Calculated properties

PCl3 precursor or reactant on a fluorinated monoclinic HfO2(-111) surface with 18.3 fluorine atoms per nm², coverage 0.76 per nm², intact by r2SCAN+rVV10 (remark: the surface is metastable, as it has a lower form) → deformation energy of the surface 0.13 eV, deformation energy of the adsorbate 0.03 eV, interaction energy of the deformed adsorbate and surface -0.72 eV, nonlocal dispersion term of the adsorption energy -0.39 eV, zero-point energy change on adsorption 0.03 eV, highest harmonic wavenumber of the adsorbate 522 cm-1
hexafluorobutadiene adsorbed on α-cristobalite SiO2(101) with 4.9 Si-CH3 per nm², coverage 0.61 per nm², intact by r2SCAN+rVV10 (remark: at best metastable, as a reacted form is lower in r2SCAN+rVV10) → deformation energy of the surface 0.01 eV, deformation energy of the adsorbate 0.00 eV, interaction energy of the deformed adsorbate and surface -0.34 eV, nonlocal dispersion term of the adsorption energy -0.27 eV
O2 adsorbed on bare Co(0001), coverage 1.19 per nm², intact by r2SCAN+rVV10 (remark: a lower site may have been missed; at best metastable, as a reacted form is lower in r2SCAN+rVV10) → deformation energy of the surface 0.33 eV, deformation energy of the adsorbate 1.78 eV, interaction energy of the deformed adsorbate and surface -4.08 eV, nonlocal dispersion term of the adsorption energy -0.18 eV, zero-point energy change on adsorption 0.03 eV, highest harmonic wavenumber of the adsorbate 644 cm-1
EtCOOH adsorbed on bare Si(100), with buckled dimers (p(2×2)), coverage 0.85 per nm², intact by r2SCAN+rVV10 → deformation energy of the surface 0.33 eV, deformation energy of the adsorbate 2.79 eV, interaction energy of the deformed adsorbate and surface -4.79 eV, nonlocal dispersion term of the adsorption energy -0.27 eV
AlMe2Cl adsorbed on hydroxylated bixbyite Y2O3(111), with 3.1 bridging OH per nm², coverage 0.52 per nm², intact by r2SCAN+rVV10 → deformation energy of the surface 0.57 eV, deformation energy of the adsorbate 0.96 eV, interaction energy of the deformed adsorbate and surface -4.91 eV, nonlocal dispersion term of the adsorption energy -0.39 eV
adsorbed GeH4 on bare Al(111), coverage 0.91 per nm², intact by r2SCAN+rVV10 → deformation energy of the surface 0.00 eV, deformation energy of the adsorbate 0.00 eV, interaction energy of the deformed adsorbate and surface -0.20 eV, nonlocal dispersion term of the adsorption energy -0.12 eV, zero-point energy change on adsorption 0.01 eV, highest harmonic wavenumber of the adsorbate 2156 cm-1
AlCl3 adsorbed on GaN(0001), with three Cl for every four top Ga atoms, coverage 0.95 per nm², intact by r2SCAN+rVV10 (remark: the slab has an unscreened polarization field) → deformation energy of the surface 0.06 eV, deformation energy of the adsorbate 0.19 eV, interaction energy of the deformed adsorbate and surface -0.83 eV, nonlocal dispersion term of the adsorption energy -0.30 eV, zero-point energy change on adsorption 0.02 eV, highest harmonic wavenumber of the adsorbate 590 cm-1
atomic O adsorbed on hydroxylated α-Al2O3(1-102), with 4.1 terminal OH and 4.1 bridging OH per nm², coverage 0.82 per nm² by r2SCAN+rVV10 (remark: a bond of the surface opens) → deformation energy of the surface 1.65 eV, interaction energy of the deformed adsorbate and surface -4.17 eV, nonlocal dispersion term of the adsorption energy -0.12 eV, zero-point energy change on adsorption 0.09 eV, highest harmonic wavenumber of the adsorbate 906 cm-1